r2SCAN molecular dynamics predicts that one impact of a neutral 25 eV He atom on Si(100)-(2×1), with one H on each dimer atom (incident along the normal, on a line that passes 1.92 Å from Si 1.2 Å below the top and 0.14 Å from Si 2.5 Å below the top, slab at 0 K, depths below the host's highest atom, negative above it) (remark: the pseudopotentials make the closest collision's repulsion too low; one trajectory, not a mean) has a potential energy change ΔV at 0.4 fs along the trajectory of 0.01 eV, a potential energy change ΔV at 2.2 fs along the trajectory of 0.02 eV, a potential energy change ΔV at 4.1 fs along the trajectory of 0.07 eV, a potential energy change ΔV at 6 fs along the trajectory of 0.32 eV, a potential energy change ΔV at 7.9 fs along the trajectory of 1.35 eV and a potential energy change ΔV at 9.9 fs along the trajectory of 4.49 eV.